{"formula": "bare m-ZrO₂(-111) surface", "case": "surface Zr atom (bonded to 6 O, and to O of the adsorbate; 1.4 Å below the adsorbate-free surface's top heavy atom; one of 2 alike) beside reacted CF3COOH (split into C2F3O2 (on Zr) and H (on O)), coverage = 0.75/nm2", "xc": "r2SCAN ΔSCF on r2SCAN+rVV10 geometries", "remark": "its lab check passed, but had no case like this; its calibration, in a metal, may not carry over; other products may be lower; less sure for a transition metal in a compound", "Zr 3d5/2 core ionization energy (relative to the vacuum level of the surface with no adsorbate, calibrated using one experimental peak) [eV]": 186.75}